Computed values

RPBE gives Cu15Sb4BTe20 in I-4 (slab: large) (remark: −0.92 eV on another face) a NH₃ adsorption energy (RPBE) of -0.38 eV.